First-principles data

Crystal, Symmetry, Functional, Result, observed
half-Heusler TiNiSn, -, r²SCAN, calculated density 7.27 g/cm³; formation energy with respect to competing phases -144 meV per atom; energy of cohesion 4.78 eV per atom, "density 7.14 g/cm³ (AgAsMg type, powder, X-ray density)"
Li2ZnO2, P21/c, r²SCAN, theoretical VBM–CBM gap 3.25 eV, -
BaSrPb, Pnma, r²SCAN, average volume per atom 42.4 Å3/atom, -
Ra2AcSbO6, No. 4, HSE, theoretical VBM–CBM gap 4.59 eV, -
Fe2SeS3, Pm, r²SCAN, calculated density 5.58 g/cm³; formation energy with respect to competing phases 25 meV per atom; energy of cohesion 3.89 eV per atom, -
Bi2RhS4Cl, C2/m, HSE, theoretical Eg^dir 1.57 eV, -
Mn3Ni8Sb5, Pm-3m, r²SCAN, total magnetic moment per atom 0.84 μ_B/atom, -
double perovskite Ba2MnMoO6, -, r2SCAN+U+rVV10, lower of the donor d fraction at the top of the valence band and the acceptor d fraction at the bottom of the conduction band 54 %, -
wolframite NiWO4, -, r2SCAN+U, calculated density 7.91 g/cm³; formation energy with respect to competing phases -62 meV per atom, -
NaLiCo3S4, P3m1, r2SCAN+rVV10, E_f -0.76 eV per atom, -
Cs2LiScF6, Fm-3m, DD-r2SCANH with spin-orbit coupling, offset of the lowest direct gap above the band gap computed with DD-r²SCANH 0.00 eV, -
V3Re2Ru2Al, R-3m, r²SCAN, E_f -0.53 eV per atom, -